First-principles data

At the LDA level, layered perovskite Sr4Ti3O10 (Ruddlesden-Popper type) with Pb occupying 1 of the Sr sites in every 2 formula units (stress-free cell, P1, ideal RP setting with a ≤ b) (remark: the same calculation in PBEsol on the r2SCAN+rVV10 structure missed its lab check) shows an electronic dielectric constant along a of 6.13, a high-frequency dielectric constant along b of 6.09 and a high-frequency relative permittivity parallel to the c axis of 5.88.

According to LDA, rock-salt (B1) MgO in which 2 Mg are replaced by Ge and 2 Mg are removed, per 16 formula units (most stable configuration found, fully relaxed, P4/mmm symmetry, pseudocubic a ≤ b ≤ c) (remark: the same calculation in PBEsol on the r2SCAN+rVV10 structure missed its lab check) has an electronic dielectric constant along a of 3.34, a high-frequency dielectric constant along b of 3.22 and a high-frequency relative permittivity parallel to the c axis of 3.22.